anatase-type TiO2 containing 1 oxygen vacancy and 1 Ti-site Pb for every 16 formula units, lowest arrangement found, stress-free, space group Pm, the ideal anatase cell's axes a ≤ b
functional: PBEsol on r2SCAN+rVV10 geometries
remark: not checked against measurements
mean Born effective charge Z*_aa of O: -3.09 e
mean oxygen dynamical effective charge along the b axis: -3.23 e
Born effective charge along c averaged over all O ions: -2.80 e

anatase TiO2 with 6 Ti replaced by Hf in a supercell of 8 formula units, one quasi-random cell, stress-free, space group C2/m, the ideal anatase cell's axes a ≤ b
functional: PBEsol on r2SCAN+rVV10 geometries
remark: not checked against measurements
mean Born effective charge Z*_aa of O: -2.78 e
mean oxygen dynamical effective charge along the b axis: -2.77 e
Born effective charge along c averaged over all O ions: -2.54 e

anatase TiO2 with 1 In for Ti and 1 interstitial Li in 8 formula units, lowest arrangement found, stress-free, space group Cm, the ideal anatase cell's axes a ≤ b
functional: PBEsol on r2SCAN+rVV10 geometries
remark: not checked against measurements
mean Born effective charge Z*_aa of O: -3.02 e
mean oxygen dynamical effective charge along the b axis: -3.03 e
Born effective charge along c averaged over all O ions: -2.72 e
mean Born effective charge Z*_aa of Li: 0.92 e
mean lithium dynamical effective charge along the b axis: 0.86 e
Born effective charge along c averaged over all Li ions: 0.97 e

anatase TiO2 with 3 Ti replaced by Zr in a supercell of 8 formula units, one quasi-random cell, stress-free, space group P2, the ideal anatase cell's axes a ≤ b
functional: PBEsol on r2SCAN+rVV10 geometries
remark: not checked against measurements
mean Born effective charge Z*_aa of O: -3.06 e
mean oxygen dynamical effective charge along the b axis: -3.06 e
Born effective charge along c averaged over all O ions: -2.69 e